{"formula": "gaseous SiI2(CH3)2", "case": "10 Pa in 100 Pa N2", "xc": "unimolecular rate theory on r²SCAN-D4//PBE0-D3(BJ)", "remark": "the same calculation in ωB97M-V missed its lab check on main-group rates; faster routes may be missing", "log10 of the upper limit to the total single-step unimolecular decomposition rate in s⁻¹ at 100 °C": -25.1, "log10 of the upper limit to the total single-step unimolecular decomposition rate in s⁻¹ at 200 °C": -16.2, "log10 of the upper limit to the total single-step unimolecular decomposition rate in s⁻¹ at 300 °C": -10.3, "log10 of the upper limit to the total single-step unimolecular decomposition rate in s⁻¹ at 400 °C": -6.2, "T at which k_uni,max = 0.01 s⁻¹ (upper bound, all one-step unimolecular decomposition channels) [°C]": 545}
{"formula": "intermediate in the aqueous cleavage of the Ge-O bond of Ge(GeH3)3-OH (a cluster model of germanium) by H3PO4", "case": "3 further explicit waters, etchant at 1 mol/L, associative path; at this point: adduct", "xc": "B3LYP-D4/C-PCM", "d(Ge–O) for the bond to the leaving group [Å]": 2.346}
{"formula": "pair of neutral Mn and Ta atoms in vacuum", "case": "lowest state identified, spin-unrestricted SCF", "xc": "scalar-relativistic MP2", "remark": "unlike r2SCAN's", "net number of unpaired spins at a separation of 0.4 Å": 2, "net number of unpaired spins at a separation of 0.7 Å": 0.00}
{"formula": "surface-hydroxylated m-HfO2(-111) (2.3 OH_t and 2.3 OH_br per nm²)", "case": "Si atom (bonded to C and 3 Cl, and to O of the surface) of intact adsorbed Si(nPr)Cl3, coverage 0.76 × 10¹⁴ cm⁻²", "xc": "PBEsol ΔSCF on r²SCAN+rVV10 geometries", "remark": "its lab check passed, but had no case like this; at best metastable, as a reacted form is lower", "Si 2p3/2 core-level binding energy (CLBE, from the surface's pre-adsorption vacuum level, aligned to one measured peak) [eV]": 107.79}
{"formula": "the reaction SiH3Cl* → SiH3* + Cl* on Mo(110)", "xc": "r²SCAN+rVV10//rev-vdW-DF2", "remark": "not checked against measurements", "reaction energy for separately adsorbed reactants and products [eV]": -1.03}
{"formula": "AlN(0001) slab with a mixed top termination of 75% Al–NH2 and 25% Al–NH3", "case": "surface N atom (bonded to 2 H and Al, and to Zr of the adsorbate; accepting an H bond from N, donating an H bond to Cl, donating an H bond to N; level with the adsorbate-free surface's top heavy atom; one of 3 alike) beside intact adsorbed ZrCl4, coverage 1.00 × 10¹⁴ cm⁻²", "xc": "r²SCAN ΔSCF on r²SCAN+rVV10 geometries", "remark": "its lab check passed, but had no case like this; the slab has an unscreened polarization field; the slab's own field lowers the top's lines by roughly 0.55 eV against the substrate's", "N 1s core-level binding energy (CLBE, from the surface's pre-adsorption vacuum level, aligned to one measured peak) [eV]": 401.50, "N 1s binding energy shift relative to the substrate peak [eV]": 0.80, "ΔBE_initial(N 1s) vs. substrate peak [eV]": 0.13}
{"formula": "aqueous conversion of [Ga(C6H5O7)(H2O)3] (octahedral, singlet, ligand bound by 1 alcohol O and 2 carboxyl O, protonated at carboxyl O) to [Ga(C6H6O7)(OH)(H2O)] (trigonal bipyramidal, singlet, ligand bound by 1 alcohol OH and 2 carboxyl O, protonated at carboxyl O and coordinated alcohol O)", "case": "balanced by liquid water; ligand, in any protonation state: citrate", "xc": "ωB97M-V/SMD//B3LYP-D4 with no outer waters", "remark": "not checked against measurements", "standard Gibbs energy change (ΔG°, 25 °C) [kJ/mol]": 20.4}
{"formula": "gaseous SiH(OH)2⁺", "case": "singlet, cation of: hydridodihydroxosilicon", "xc": "ωB97X-D3(BJ)", "center–ligand internuclear distance R(Si–H) [Å]": 1.453, "center–ligand internuclear distance R(Si–O) [Å]": 1.564, "angle H-Si-O [deg]": 116, "angle between two Si–O bonds [deg]": 127}
{"formula": "α-cristobalite SiO2(101) surface with 4.9 single silanols/nm²", "case": "etch step (*CH2)(*O)2SiF + HF(g) → (*CH2)(*O)SiF2 + *OH (HF breaking the Si-O back bond; CH2 in place of one of the site's O neighbours), simulation cell of 1.63 nm²", "xc": "rev-vdW-DF2//r²SCAN+rVV10", "remark": "not checked against measurements", "adsorption energy of the pre-reaction complex (negative if exothermic) [eV]": -0.66, "energy change on forming the product from the separated reactants [eV]": 0.19, "energy of reaction from isolated reactants to product at the most favorable site sampled [eV]": -0.33}
{"formula": "CH3C(CH2)CH3* on Si-terminated TaSi2(10-12)", "xc": "r²SCAN+rVV10//rev-vdW-DF2", "remark": "the same calculation in rev-vdW-DF2 missed its lab check on binding energies", "harmonic Gibbs free energy of adsorption at 10 Pa and 200 °C [eV]": 0.24, "harmonic Gibbs free energy of adsorption at 10 Pa and 300 °C [eV]": 0.52, "harmonic Gibbs free energy of adsorption at 10 Pa and 400 °C [eV]": 0.80}
{"formula": "fully H-covered 4H-SiC(0001) (one adatom on each surface Si site)", "case": "adsorbed product of the step Si-H* + HfCl4 → Si-HfCl3* + HCl, coverage 1.02 × 10¹⁴ cm⁻²", "xc": "r²SCAN on r²SCAN+rVV10 geometries", "remark": "the product may have lower forms", "vacuum level (VL) shift due to the adsorbate, referenced to the adsorbate-free surface [eV]": 0.36}
{"formula": "capture of a free electron by vapor-phase CoF(OH) with dissociation to CoF⁻ + OH", "xc": "r²SCAN-D4//ωB97X-D3(BJ)", "remark": "not checked against measurements", "thermochemical threshold at 0 K [eV]": 2.78}
{"formula": "H-transfer step from adsorbed CCHCHC(CH)CHC to the Ru(0001) surface, CCHCHC(CH)CHC* → CCHCHC(C)CHC* + H*", "xc": "r²SCAN+rVV10//rev-vdW-DF2", "remark": "not checked against measurements", "reaction energy for separately adsorbed reactants and products [eV]": -0.27}
{"formula": "hydroxylated MgO(111), with 13.1 bridging OH per nm²", "case": "band of the bend of OH bonded to three Mg (the higher in wavenumber of 2 such; 4 modes per cell) at the reacting site after the step O-H* + HfCl4 → O-HfCl3* + HCl, in-plane cell area of 0.9 nm²", "xc": "GGA-PBEsol", "remark": "not checked against measurements; the product may have lower forms", "IR intensity per cell with the field normal to the surface [km/mol]": 24}
{"formula": "amorphous phase of In-Ga-Zn-O with 1:3:2 cation stoichiometry", "case": "O atom (neighbours Ga at 1.94 Å (which has 4 O), Ga at 1.94 Å (4 O), Zn at 2.11 Å (4 O), In at 2.24 Å (5 O); 3.72 Å from the defect) at an O vacancy (charge +2; the missing O was bonded to 2 In, 1 Ga and 1 Zn; nearest metals Ga at 2.1 Å, In at 2.3 Å, Zn at 2.5 Å, In at 2.7 Å and Ga at 3.6 Å)", "xc": "HSE06 on r²SCAN geometries", "remark": "such values missed their lab check; a learned potential made the glass; includes a lasting rearrangement of the glass", "¹⁷O NMR quadrupolar coupling parameter C_Q [MHz]": -2.46, "asymmetry parameter η of the electric field gradient tensor": 0.54}
{"formula": "clean α-Al2O3(0001) surface", "case": "N atom (bonded to 2 C and Si) of intact adsorbed SiH(NMe2)3, coverage 0.73 × 10¹⁴ cm⁻²", "xc": "r²SCAN ΔSCF on r²SCAN+rVV10 geometries", "remark": "its lab check passed, but had no case like this", "N 1s core-level binding energy (CLBE, from the surface's pre-adsorption vacuum level, aligned to one measured peak) [eV]": 404.80}
{"formula": "CO2* → CO* + O* on the Si-terminated NiSi2(111) surface", "xc": "RPBE//rev-vdW-DF2", "remark": "the reactant is unbound in this method, so this means little", "transition-state energy relative to the adsorbed reactant [eV]": 0.49}
{"formula": "otherwise H-covered Si0.5Ge0.5(001)-2×1, strained to the lattice of Si (−2.0%)", "case": "reaction Cl* + H* → HCl(g) (recombinative desorption) at neighbouring atoms of two dimers in one row (Si-Cl and Si-H), 2.36 nm² cell", "xc": "RPBE//r²SCAN+rVV10", "remark": "not checked against measurements; one random arrangement of the alloy", "net reaction energy to the desorbed, separated products [eV]": 2.80, "reaction energy, final state = products on the surface before desorption [eV]": 2.83, "energy needed to release the adsorbed product into the gas phase [eV]": -0.03}
{"formula": "amorphous InGaZnO4 generated with a cooling rate of 3 K/ps", "case": "O atom (bonded to 1 In, 1 Ga and 1 Zn; 3.56 Å from the defect) at interstitial H (charge -1; as a hydroxyl; nearest metals Ga at 2.6 Å, Ga at 2.6 Å, Zn at 3.1 Å, Zn at 3.1 Å and Zn at 3.2 Å)", "xc": "r²SCAN", "remark": "not checked against measurements; a learned potential made the glass; metals trap two of the electrons, and in HSE06 such forms are almost never as stable as charge +1; includes a lasting rearrangement of the glass; without the cell's charged background, about 0.2 eV higher per unit of positive charge; with the core hole its sign may differ", "O 1s XPS binding energy shift (initial-state approximation) referenced to the mean of all O sites in the defect-free film [eV]": -0.52, "defect-induced initial-state shift in the O 1s binding energy of the same atom [eV]": -0.31}
{"formula": "gaseous Si2H3", "case": "name: disilenyl radical", "xc": "PBE0-D3(BJ)//ωB97X-D3(BJ)", "remark": "this method's mean absolute error is over its lab check's limit", "EA (adiabatic) [eV]": 2.11}
{"formula": "Ti2PbC", "sg": "P63/mmc, #194", "xc": "TASK", "remark": "not checked against measurements", "ballistic-limit conductance per cross-sectional area, current crossing the (0001) plane [×10¹⁵ S/m²]": 0.276, "ballistic-limit conductance per cross-sectional area, current crossing the (10-10) plane [×10¹⁵ S/m²]": 0.694, "ballistic-limit conductance per cross-sectional area, current crossing the (11-20) plane [×10¹⁵ S/m²]": 0.692, "ballistic-limit conductance per cross-sectional area, current crossing the (10-11) plane [×10¹⁵ S/m²]": 0.687, "orientation-averaged ballistic conductance per unit area [×10¹⁵ S/m²]": 0.590}
{"formula": "Ga-Zn-O in the amorphous phase (Ga:Zn at. ratio 2:1)", "case": "Zn atom (neighbours O at 1.95, 2.02, 2.06 and 2.08 Å; H at 1.74 Å; nearest metal Ga at 2.79 Å; 1.74 Å from the defect) at interstitial H (charge 0; as H on metal; nearest metals Zn at 1.7 Å, Zn at 1.8 Å, Zn at 2.1 Å, Ga at 3.3 Å and Ga at 3.5 Å)", "xc": "HSE06 on r²SCAN geometries", "remark": "a learned potential made the glass; the isotropic part lacks core polarization; this form is never the stable one in HSE06", "⁶⁷Zn isotropic hf coupling [MHz]": -77.9, "⁶⁷Zn hyperfine principal value (smallest in magnitude) [MHz]": -65.7, "intermediate-magnitude principal value of the ⁶⁷Zn hyperfine tensor [MHz]": -73.5, "principal ⁶⁷Zn hyperfine coupling constant of largest magnitude [MHz]": -94.4}
{"formula": "amorphous In-Ga-Zn oxide (In:Ga:Zn = 2:1:2)", "case": "O atom (bonded to 2 In and 2 Zn at 1.91 to 2.22 Å), defect-free, quenched sample 3", "xc": "HSE06 on r²SCAN geometries", "remark": "such values missed their lab check; a learned potential made the glass", "¹⁷O NMR quadrupolar coupling parameter C_Q [MHz]": 2.47}
{"formula": "amorphous phase of In-Ga-Zn-O with 3:1:1 cation stoichiometry", "case": "In atom (bonded to 6 O; to 5 O without the defect; 3.67 Å from the defect) at interstitial H (charge -1; as H on metal; nearest metals In at 1.8 Å, Ga at 1.9 Å, In at 2.8 Å, In at 3.0 Å and In at 3.2 Å)", "xc": "LAK on r²SCAN geometries", "remark": "such values missed their lab check, which had only other elements; a learned potential made the glass; usually not the lowest form at this charge", "C_Q(¹¹⁵In) [MHz]": -215}
{"formula": "two-monolayer pseudomorphic Ni film on Cu(111)", "xc": "GGA-PBEsol", "remark": "the added element's arrangement is assumed", "d-band center of surface-layer Ni relative to the Fermi level [eV]": -1.44}
{"formula": "clean TiN(100)", "case": "reaction MoO2Br2 → MoO2Br* + Br* at a full inhibitor layer of bis(dimethylamino)dimethylsilane (bound by SiMe2(NMe2)2 → SiC4H12N* + C2H6N*; 1.1 per nm²), less one molecule per cell,, 10 Pa gas pressure, 1.78 nm² cell", "xc": "transition-state theory on optB88-vdW//r²SCAN+rVV10", "remark": "not checked against measurements; its electronic state is in doubt; with estimated vibrations", "activation energy for reaction out of the adsorbed state from the Arrhenius equation at 400 °C [eV]": 0.72, "log k (base 10, k in s⁻¹) for the surface reaction from the adsorbed state at 400 °C": 7.8, "log10 k_r (reverse reaction, k_r in s⁻¹) at 400 °C": 11.0, "log10 of the forward rate per site in s⁻¹ at 400 °C, ignoring the reverse reaction": 4.1}
{"formula": "a-Si4O5N2", "case": "one CO2 molecule, most stable site in a single supercell, center 2.55 Å from the nearest unperturbed host atom, shortest guest–host distance d(C–O) = 2.62 Å", "xc": "r²SCAN+rVV10", "remark": "not checked against measurements; a learned potential made the glass; for the intact gas, which may also react with the glass", "energy of solution from the gas phase (negative if energetically favourable) [eV]": -0.40, "ZPE term in the dissolution energy [eV]": 0.04}
{"formula": "HBr(ads) on clean Al(111)", "case": "coverage 0.91 per nm², reacted: split into Br (on Al) and H (on Al), 1 Br-H bond opened", "xc": "r²SCAN+rVV10", "remark": "this method missed its lab check; other products may be lower", "reactive adsorption energy from the gas (negative if exothermic) [eV]": -1.21}
{"formula": "diamond cubic Si", "sg": "Fd-3m", "case": "Mo on Si's site, in the growth that favours it most, with chemical potentials relative to the elements of -1.41 eV for Mo and 0 eV for Si", "xc": "r²SCAN with HSE06 band edges", "remark": "the defect may not keep this charge in a larger cell; not checked against measurements", "formation energy at the VBM for charge state -2 [eV]": 6.90}
{"formula": "Al2Ca", "sg": "Fd-3m, #227", "case": "single Al self-diffusion hop by the vacancy mechanism, 2.82 Å hop along (0, 0.25, 0.25) in fractional coordinates", "xc": "r²SCAN", "remark": "not checked against measurements", "migration barrier [eV]": 0.86}
{"formula": "RhFCl2 → RhFCl + Cl (gas phase)", "xc": "PBE0-D3(BJ)//ωB97X-D3(BJ)", "remark": "not checked against measurements", "ΔE_diss(0 K) [eV]": 2.12}
{"formula": "Ge–O bond cleavage in Ge(OH)F2-OGe(OH)3 (a cluster model of GeO2) by HF2⁻ in aqueous solution", "case": "with 3 extra explicit water molecules and 1 M etchant, via an associative route", "xc": "ωB97M-V/C-PCM//B3LYP-D4", "remark": "this method missed its lab check; the change with temperature is unreliable", "common logarithm of the transition-state theory (TST) rate per bond per second in 1 molar etchant at 80 °C": 7.4}